Crystal, Space group, Case, Functional, Result
BaCrS2, P4/nmm, -, DFT-PBEsol, density of states within about 0.2 eV of the Fermi energy 0.153 states/eV per atom; spin polarization ratio near the Fermi energy 56.71 %; largest local spin magnetic moment μ_spin 3.206 μB
Pt3SnSe8, "P-3m1, No. 164", "neutral Pt vacancy (site 2 of 2), 36-atom cell", rVV10, density of states within about 0.4 eV of the Fermi energy 0.394 states/eV per atom
MnCoPdNi, P42/mmc, "neutral Mn vacancy, 32-atom cell, from the pure elements", DFT-PBEsol, defect formation enthalpy ΔH_f 2.03 eV
Ba2Sr2P2O, I4/mmm, -, DFT-r2SCAN, electron band mass 0.27 mₑ
IrNb3, "Pm-3n, No. 223", "Cu-for-Ir substitution, 1 in 8", DFT-r2SCAN, density of states within about 0.4 eV of the Fermi energy 0.738 states/eV per atom
AlGa4As5, "I-4m2, No. 119", "neutral As vacancy (site 1 of 3), 50-atom cell", r²SCAN+D3(BJ), total magnetic moment per cell 1 μB; largest local spin magnetic moment μ_spin 0.132 μB
SrAuZnGa2, I-4m2, "neutral H interstitial, 25-atom cell, from the pure elements", MACE-MPA-0 (machine-learned potential), defect formation enthalpy ΔH_f 0.02 eV
NiInGe, "F-43m, No. 216", "neutral In vacancy, 24-atom cell", DFT-HSE06, density of states within about 0.4 eV of the Fermi energy 0.369 states/eV per atom